{"formula": "BaZn2N2", "sg": "I41/amd", "xc": "r²SCAN", "computed minimum direct band gap [eV]": 1.18}
{"formula": "Mn2SnS4", "sg": "I-42m", "xc": "GGA-PBEsol", "cell volume per atom [A^3/atom]": 21.8}
{"formula": "Y2HfO4Cl2", "sg": "I4/mmm", "xc": "r2SCAN+D4", "computed bandgap energy [eV]": 4.68}
{"formula": "Mg2Al2Se5", "sg": "Cc", "xc": "r2SCAN+rVV10", "E_f [eV/atom]": -1.19}